Computed values

- antiperovskite InLa3N [Pm-3m]: DFT-r2SCAN phonon-limited resistivity at 300 K along the best direction in r2SCAN 40.15 μΩ cm, ratio of the highest to the lowest resistivity by direction in r2SCAN 1, phonon-limited resistivity at 77 K by Ziman's formula in r2SCAN 6.85 μΩ cm, rise of the phonon-limited resistivity with temperature at 300 K in r2SCAN 0.365 % per K, Drude lifetime of the electrons at 300 K in r2SCAN 12.8 fs, plasma energy in r2SCAN 3.08 eV
- Rh2O3(III): DFT-r2SCAN net magnetic moment 0.00 μB per atom